Computed values

monoclinic As2K3S8Sm (C2/c) was studied in r2SCAN+D4, where its formation energy equals -1.08 eV per atom.
tetragonal La3Si2 (P4/mbm) was studied in revPBE, where its formation energy equals -0.63 eV per atom.
rhombohedral P2S6Sn (R3) was studied in rev-vdW-DF2, where its formation energy equals -0.30 eV per atom.
Within DFT (PBE), Ba6BiB3S12 (P21/c) is found to have a formation energy of -1.43 eV per atom.